Simulation summary

| Crystal | Symmetry | Functional | Theoretical energy band gap [eV] |
|---|---|---|---|
| Cd2MnICl5 | Cm | HSE06 | 3.82 |